| Formula | Symmetry | Case | Method | Remark | Result |
|---|---|---|---|---|---|
| Si3N4 on the polar faces of GaN | - | N atom (bonded to 3 Ga at 1.84 to 1.86 Å; 0.0 Å from the defect's centre; 0.8 Å into the GaN from the interface at the N face (000-1) of GaN) at an N dangling bond (backed by three Ga) (charge -1; 0.8 Å into the GaN from the interface at the N face (000-1) of GaN) in a stack | PBEsol ΔSCF on HSE06 geometries | atoms' shifts narrowly missed their lab check; one small model of the interface | N 1s core-level shift (CLS) referenced to the same atom in the defect-free cell -2.43 eV; ΔEB^initial(N 1s) vs. the same atom without the defect -1.97 eV; core-hole screening contribution to the N 1s shift with respect to the same atom in the absence of the defect -0.46 eV |
| Pd(111) (clean surface) | - | surface Pd atom (bonded to H and 9 Pd; level with the adsorbate-free surface's top heavy atom; one of 3 alike) beside reacted SiHMe3 (split into C3H9Si (on Pd) and H (on Pd)), 0.95 nm⁻² coverage | r2SCAN+rVV10 | other products may be lower | bond length d(Pd-H) 1.79 Å; smallest bond length d(Pd–Pd) 2.73 Å; longest Pd-Pd bond distance 2.81 Å |
| V_O near the a-Al2O3/β-Ga2O3(-201) interface | - | 0.8 Å into the β-Ga2O3 from interface 2, total charge +1, reaction: H in the O vacancy → the vacancy + H on a nearby anion | r²SCAN | one path at one site in one model; not checked against measurements | activation barrier in the forward direction 1.83 eV; energy of the transition state relative to the final state 1.26 eV; energy difference between final and initial states, E_f − Ei 0.58 eV |
| monoclinic hafnium oxide | No. 14 | substitutional calcium on the hafnium site adjacent to substitutional niobium on the hafnium site, charge 0, spin 1/2, about C1 symmetry, nucleus: O with 3 Hf at 2.04 to 2.19 Å, 2.79 Å from the atom with the most spin | HSE06 | this charge is never the stable one | a_iso(¹⁷O) -7.79 MHz; electron–nuclear dipolar coupling constant T for ¹⁷O (A∥ = A_iso + 2T) -6.84 MHz; local spin population from Voronoi analysis 0.038 electrons; Ns↑ − Ns↓ in the atom's PAW sphere 0.001 electrons; p-projected spin magnetization within the atom's PAW sphere 0.035 electrons |
| amorphous In-Ga-Zn oxide (In:Ga:Zn = 2:3:1) | - | O atom (bonded to 2 In and 1 Ga; 2.49 Å from the defect) at an O vacancy (charge +2; the missing O was bonded to 1 In, 2 Ga and 1 Zn; nearest metals Zn at 2.2 Å, Ga at 2.3 Å, Ga at 2.3 Å, In at 2.5 Å and Ga at 3.3 Å) | LAK on r2SCAN geometries | such values missed their lab check; a learned potential made the glass; includes a lasting rearrangement of the glass | C_Q (e²qQ/h) of ¹⁷O 4.33 MHz |
| interstitial H in amorphous In2O3 (in cells of 150 atoms) | - | average over sites | HSE06 | a learned potential made the glass; not checked against measurements; the RPA puts such levels lower in energy; some of its traps are shallow in r2SCAN, and may ionise in a larger cell | (+/−) CTL below the CBM -1.33 eV; energy of the conduction band minimum relative to the (+1/-1) transition level, after any downhill hop at each charge -1.37 eV |
| hydroxylated α-cristobalite SiO2(101) (single silanols, 4.9 OH/nm²) | - | reaction Y-O-H* + GaMe3 → Y-O-GaMe2* + CH4 (next cycle's ligand exchange; following O-H* + YCp3 → O-Y(C5H5)2* + CpH and then O-Y(C5H5)2* + H2O → O-Y(C5H5)(OH)* + CpH and then O-Y(C5H5)(OH)* + H2O → O-Y(OH)2* + CpH; the grafted Y is bonded to three O and one OH of the surface), A_cell = 1.63 nm² | HSE06-D3(BJ)//r2SCAN+rVV10 | r2SCAN+rVV10 missed its lab check on barriers; a surface group had already gained or lost an atom, unlike in the equation; the starting fragment isn't quite the equation's | forward barrier from the adsorbed state 1.42 eV; transition state energy ETS referenced to the non-interacting reactants 0.02 eV; reverse activation energy relative to the adsorbed products 1.60 eV |
| F-43m BP with [Te_P] = 1.3×10²¹ cm⁻³ (3.12% of P sites) | - | periodic charge-neutral doping, pristine r2SCAN lattice constants, SOC not included | LAK on r2SCAN geometries | not checked against measurements | band velocity at the Fermi surface normalized to the undoped band's (corrected for the dopant array's band folding) 0.99; Bloch character of the unfolded band at the Fermi energy 97 %; Te-derived fraction of the band at the Fermi level EF 5.8 %; replaced-atom character of the undoped band at the Fermi surface 2.0 % |
| amorphous Ga-Zn mixed oxide with a molar Ga-to-Zn ratio of 1:5 | - | O atom (bonded to 1 Ga and 3 Zn; 3.68 Å from the defect) at interstitial H (charge +1; as a hydroxyl; nearest metals Zn at 2.4 Å, Zn at 2.5 Å, Zn at 2.5 Å, Zn at 2.6 Å and Zn at 2.8 Å) | LAK on r2SCAN geometries | such values missed their lab check; a learned potential made the glass; includes a lasting rearrangement of the glass | C_Q (e²qQ/h) of ¹⁷O 1.69 MHz |
| distorted cubic TaN(100) without adsorbates | - | surface N atom (bonded to 4 Ta, and to Si of the adsorbate; 0.2 Å above the adsorbate-free surface's top heavy atom) beside intact adsorbed SiH(NMe2)3, 0.65 nm⁻² coverage | r2SCAN ΔSCF on r2SCAN+rVV10 geometries | its lab check passed, but had no case like this; the thin slab distorts; the surface is metastable, as it has a lower form; the slab is probably too thin, so it may be 0.4 eV off | EB(N 1s) (EF = 0, calibrated to one experimental line) 398.06 eV; ΔBE(N 1s) vs. the substrate peak -0.37 eV; N 1s initial-state shift vs. the substrate line -0.63 eV; ΔBE_final(N 1s) vs. substrate peak 0.26 eV |
| alpha-quartz germanium dioxide | No. 152 | substitutional phosphorus on the germanium site adjacent to substitutional yttrium on the germanium site, charge +1, spin 1/2, about C1 symmetry, nucleus: Ge with 4 O at 1.74 Å, 3.68 Å from the atom with the most spin | HSE06 | a lower, rearranged state exists; the isotropic part lacks core polarization | isotropic hyperfine coupling A_iso of the ⁷³Ge nucleus 0.62 MHz; ⁷³Ge anisotropic hf coupling A_aniso (A∥ = A_iso + 2A_aniso) -0.05 MHz |
| the aqueous cleavage of the Al-N bond of AlF2(H2O)-NHAl(OH)2(H2O) (a cluster model of AlN) by HF2⁻ | - | 3 further explicit waters, etchant at 1 mol/L, a path on which the metal first binds the new group | ωB97M-V/C-PCM//B3LYP-D4 | this method missed its lab check; the change with temperature is unreliable; the metal has fewer neighbors than in many solids, so may react far more easily than its film; the metal may hold too few waters; ωB97M-V's barriers on metals are below measured ones; forms with a further bridge, which can be much lower, were left out | log10 of the reaction rate per bond in 1/s from the Eyring equation at 80 °C with 1 M etchant 6.5 |
| Ni solute at the fcc Rh Σ5 (001) twist boundary | - | on Rh sites, solute coverage 2.77 atoms/nm² | PBEsol + Landauer transport | the same calculation in r2SCAN missed its lab check on pure metals' clean boundaries; what a magnetic solute adds depends strongly on the functional; the functionals differ on the solute's moment; may not be converged; its magnetic state is unsure | change in specific resistance relative to the clean grain boundary 0.041 fΩ m²; specific resistance (resistance × area) 0.463 fΩ m²; mean probability of electron backscattering at the interface 52.2 %; ballistic Landauer conductance per unit area 1.129 ×10¹⁵ S/m² |
| otherwise hydrogen-terminated Ge(110) surface | - | band of the scissor of BH2 bonded to Ge (one mode per cell) at the reacting site after the step BH3(g) → BH2* + H* (at two bonded surface atoms (bare Ge and bare Ge)), 1.4 nm² per periodic cell | r2SCAN+rVV10 | not checked against measurements; the product may have lower forms | IR intensity per cell with the field normal to the surface 13 km/mol |
| Ru(PF3)5* → Ru(PF3)4* + PF3* on NH/Ru(0001) (NH precoverage = 5.7 nm⁻²) | - | slab cell with a surface area of 1.59 nm² | rev-vdW-DF2 | this method missed its lab check on clean surfaces' barriers; only an estimate, as no saddle converged; the clean surface's value is doubtful | transition-state destabilisation relative to the clean surface, both energies referenced to the gas (positive = less stable) 0.53 eV |
| α-Si3N4 | P31c | Er on Si's site, on the 6c site with 4 N neighbours at a mean 1.74 Å | r²SCAN | this charge state isn't settled | nearest-neighbour Er–N distance, charge state -3 2.09 Å; off-center displacement of Er (charge state -3) 0.22 Å |